DFT results

| formula | space group | case | functional | result |
|---|---|---|---|---|
| Cd2SiS4 | I-4 | temperature: 600, bands: hse06, carriers: holes, doping: 19 | derived from AMSET without the carriers' screening of phonons (r2SCAN's bands fitted to HSE06's, with spin-orbit coupling), and from the phonons' Boltzmann equation (r2SCAN+rVV10) | figure of merit zT at 600 K and optimal hole doping, with κl scaled from its 300 K value 0.112 |
| V3Zn | Cmmm | - | r²SCAN | mean atomic volume 13.4 Å^3/atom |
| CoBe2 | Cmcm | (041) surface, no spin | r²SCAN | surface formation energy 2.62 J/m² |
| MnPdO4 | P2/m | - | r²SCAN | calculated E_gap 0.21 eV |
| Nb3Mo5 | Im-3m | - | r2SCAN, with independent particles | 193 nm k value of the film 3.15; optical constant n of the film at a wavelength of 193 nm 0.94; layer thickness d (OD = 3, λ = 193 nm) 35 nm |
| AuSnTe | Pca21 | - | r2SCAN, from the optical spectrum | free-carrier plasma energy 3.72 eV |
| ordered Mg0.4Cd0.2Zn0.4S | Cmc21 | (510) surface | r²SCAN | surface formation energy 0.53 J/m² |
| BaSr2O3 | P-3m1 | - | Boltzmann equation in r2SCAN | off-diagonal share of the lattice thermal conductivity at 300 K from r2SCAN Boltzmann transport 6.23 %; κL,max/κL,min at 300 K (r2SCAN, BTE) 1.02; lattice contribution to the thermal conductivity along the least conducting axis at 300 K, calculated by solving the BTE with the r²SCAN functional 4.15 W m-1 K-1; mean phonon Γ/ω at 300 K (r2SCAN BTE) 3.80 %; Tr(κL)/3 (r2SCAN, T = 300 K) 4.21 W m-1 K-1 |